At the r2SCAN+SOC level, a (0001) slab of Ba-Zn-In compound Ba4Zn2In (No. 166) (9.3 Å thick film) shows an electron work function of 2.19 eV. According to HSE06, a neutral Mg_i center in Mg-Zn-In compound Mg5Zn2In (No. 69) (32-atom supercell, referenced to the pure elements) (remark: doubtful: it includes the strain energy of another functional's geometry) has a formation energy of 0.82 eV. According to MACE-MPA-0 (machine-learned potential), a Sn_Pd center in padmaite (PdBiSe) (1 of 8 replaced) has a substitutional energy of 0.92 eV. According to PBEsol, tantalum aluminum silicide (Ta4AlSi) (No. 97) has an incompressibility of 208 GPa. According to r²SCAN, a (110) slab of Cr-Co compound Cr2Co (No. 139) (8.5 Å thick film) has an E_surf of 3.63 J/m². According to PBEsol, the (10-10) surface of Pd2Te3 (P-3m1) (10.6 Å film) has an E_surf of 0.53 J/m². According to r2SCAN+SOC, the (10-10) surface of CaPt2 (P63/mmc) (4.6 Å film) has a density of states within about 0.2 eV of the Fermi energy of 0.855 states/eV per atom. At the r²SCAN level, the CsClF6(11-20) surface (No. 148) (7.9 Å thick film) shows a mean NN distance of 1.940 angstrom, a vertical distance between the film's topmost and bottommost nuclei of 6.890 angstrom and a min. internuclear distance of 1.729 angstrom. According to PBEsol, a (11-20) slab of lithium barium silver phosphide (LiBa2AgP2) (No. 187) (6.7 Å thick film) has a calculated minimum direct band gap of 0.465 eV. According to PBEsol, Se substituting for I in Sr4AuN2I (R-3m) (1 in 4) has a substitutional energy of 1.23 eV. According to r²SCAN, a (010) slab of lithium niobium oxide (Li2NbO3) (No. 12) (8.8 Å thick film) has an ionization potential of 4.27 eV. At the HSE12 level, the Mg-Ag-Zn compound MgAg3Zn3 (No. 176) shows a density of states within about 0.4 eV of the Fermi energy of 0.207 states/eV per atom. At the PBEsol level, a (111) film of CoPt3 (about 11 Å thick, with Ti for the outermost Co) shows a mean NN distance of 2.681 angstrom, a vertical distance between the top and bottom atoms of 8.912 angstrom and a first-neighbor distance from a substitutional site to the film's host atoms of 2.690 angstrom. At the PBEsol level, a neutral Cd_Mg center (site 2 of 2) in magnesium cadmium zinc oxide (Mg2CdZn5O8) (No. 156) (calculated in a cell of 48 atoms) shows a calculated maximum gap around the Fermi energy of 0.326 eV and a calculated ε(lowest unoccupied) − ε(highest occupied) of 0.326 eV. At the r2SCAN+SOC level, Hg substituting for Ag in Ca2Mg3Ag (P63/mmc) (1 in 6) (remark: doubtful: it includes the strain energy of another functional's geometry) shows a substitutional energy of -0.71 eV. According to HSE06, the (101) surface of SrCa5Zn4 (P4/mmm) (10.8 Å film) (remark: doubtful) has a density of states within about 0.2 eV of the Fermi energy of 0.694 states/eV per atom.